Calculated properties

| compound | space group | method | volume per atom [Å3/atom] |
|---|---|---|---|
| Ba2OsO6 | C2/m | r2SCAN | 15.6 |
| PdO2 | P-3m1 | optB86b-vdW | 11.5 |